DFT results

| Crystal | Space group | Theory | Result |
|---|---|---|---|
| monoclinic Pb2KIO6 | P21/c, No. 14 | DFT-r2SCAN | electron mass (along b) 0.90 m_e; electron mass (normal to the ab plane) 1.2 m_e; electron mass (along a) 6.9 m_e |
| tetragonal TcRb2Br2Cl4 | I4/mmm, No. 139 | r²SCAN+rVV10 | electron mass (in the ab plane) 2.3 m_e |